Simulation summary

crystal	space group	case	method	result
Li2Ti3Pd2AuIn3	I-4m2, tetragonal	-	r²SCAN	total magnetic moment per atom 0.0 μB/atom
La3Ag	R-3c	(11-23) surface	r2SCAN+rVV10	work function 3.0 eV
YBi6Sb4As3	R3, rhombohedral	-	r2SCAN+rVV10	average volume per atom 30 Å³/atom
GaGeAsTe	R3m, rhombohedral	-	r2SCAN+rVV10	total magnetic moment per atom 0.0 μB/atom
Sc8O5N	P4/mmm, tetragonal	-	GGA-PBEsol	formation energy per atom -2.5 eV per atom
BaPdF4	I4/mcm, tetragonal	element: F	an NMR calculation (GIPAW in r2SCAN-L)	Ω(¹⁹F) 541 ppm
Y2ZrS5	Pnma, orthorhombic	-	r2SCAN+rVV10	total magnetic moment per atom 0.0 μB/atom
ordered Hg0.5Zn0.5Te	I-42d, tetragonal	-	HSE	computed electronic band gap 1.0 eV